{"compound": "Ne", "space_group": "Fm-3m", "method": "r2SCAN+D3(BJ)", "average volume per atom [Å³ per atom]": 17.3}
{"compound": "Ti3Ru2Cu", "space_group": "P-3m1", "method": "r2SCAN", "D_calc [g/cm^3]": 7.857, "nearest-neighbor distance averaged over all atoms [angstrom]": 2.646, "a [angstrom]": 4.338, "unit-cell parameter c [angstrom]": 5.309, "mean Ru-site bond distance (CN = 14) [angstrom]": 2.834}
{"compound": "TiNi4Pt5", "space_group": "P4/mmm, No. 123", "method": "PBEsol+SOC", "calculated energy gap [eV]": 0.00}
{"compound": "Cd2Pb3O8", "space_group": "C2/m, No. 12", "method": "PET-OMat-S (machine-learned potential)", "remark": "without LO-TO splitting", "highest phonon wavenumber at q = 0 (without LO–TO splitting) [cm⁻¹]": 541}
{"compound": "Mn2CdGa", "space_group": "P4/mmm", "method": "PBEsol", "net magnetization [Bohr magnetons per atom]": 1.40}
{"compound": "Zr8V", "space_group": "I4/mmm", "method": "r2SCAN", "remark": "not the ground state; doubtful", "DOS within ~0.2 eV of E_F [states/eV per atom]": 1.513}
{"compound": "Ga6NP4As", "space_group": "P3m1, No. 156", "system": "at 5 GPa", "method": "PBEsol", "calculated energy gap [eV]": 0.00}
{"compound": "Ac2SeTeBr2", "space_group": "P-3m1", "method": "r2SCAN+rVV10", "calculated minimum vertical band gap [eV]": 0.920}